[PBEsol] fcc Cu: near-Fermi-level density of states (DOS, window half-width ≈ 0.2 eV) = 0.285 states/eV per atom, mean magnitude of the group velocity on the Fermi surface = 11.34 10⁵ m/s, Hill-averaged Young's modulus = 168.9 GPa, elastic constant C11 = 216.2 GPa, elastic constant C44 = 101.9 GPa; vs lab value: Young's modulus 120 GPa (fcc), C11 168.4 GPa (cubic, single crystal, 298 K), C44 75.3 GPa (cubic, single crystal, 298 K, adiabatic)
[vdW-DF-cx] rhombohedral Zr3NbC4 (space group R-3m, #166), uniaxial strain ε = +1.2% along [1-100]: near-Fermi-level density of states (DOS, window half-width ≈ 0.2 eV) = 0.274 states/eV per atom
[PBE] cubic Ba2RuSnO6 (space group Fm-3m, #225) (remark: doubtful: it includes the strain energy of another functional's geometry): heat of formation = -1.82 eV atom⁻¹
[PBE] monoclinic PdPtGe (space group Pm, #6), under biaxial strain of -1.6% in the (010) plane: maximum first-shell bond length around platinum = 3.004 Å, (010) out-of-plane strain = 2.835 %
[MACE-MPA-0 (machine-learned potential)] rhombohedral Cd2Hg3S3Se2 (space group R3m, #160): compression modulus = 45 GPa
[PBE] tetragonal GeSiC2 (space group P-4m2, #115), under biaxial strain of -2.25% in the (001) plane: low-frequency dielectric constant = 10.6
[rSCAN] orthorhombic Nb3Al5 (space group Pmmm, #47) (remark: doubtful: it includes the strain energy of another functional's geometry): heat of formation = -0.37 eV atom⁻¹
[GLLB-SC] trigonal CdZn5S6 (space group P3m1, #156): electron band mass = 0.20 m0
[PBE] CrNbS4, two-dimensional crystal: work function φ = 5.78 eV
[PBE] monoclinic Si3GeSn2 (space group Cm, #8): near-Fermi-level density of states (DOS, window half-width ≈ 0.2 eV) = 0.102 states/eV per atom
[r2SCAN+rVV10] cubic YAl3 (space group Fm-3m, #225): near-Fermi-level density of states (DOS, window half-width ≈ 0.2 eV) = 0.554 states/eV per atom, mean magnitude of the group velocity on the Fermi surface = 7.774 10⁵ m/s
[BLYP] M'-YTaO4: directionally averaged hole effective mass (harmonic mean) = 2.101 m0
[PBE] NaCl-type YAs (remark: without LO-TO splitting): ω_max(Γ) = 177 cm^-1
[PBE+D3(BJ)] tetragonal Ag4FCl3 (space group P4/mmm, #123), under biaxial strain of +1% in the (110) plane: electron band mass = 0.29 m0
[LDA] Na2TaNbO6 (space group P4/mmm), +3.6% uniaxial strain along [110]: E(ε) − E(0) = 11.51 meV per atom, stress along the uniaxial loading direction (positive for tension) = 8.663 GPa
[SevenNet-0 (machine-learned potential)] tetragonal HfZr3O8 (space group P-4m2, #115), (110) in-plane biaxial strain of +1.6%, no out-of-plane cell relaxation: E(ε) − E(0) = 6.512 meV per atom, average in-plane normal stress (+ tensile, − compressive) = 5.392 GPa